Computed values

## Rh2Te6O15 in R-3
HSE06+D3 results
computed energy gap: 1.89 eV

## In4 O5 W1 in P-1, triclinic
r2SCAN results
computed energy gap: 0.26 eV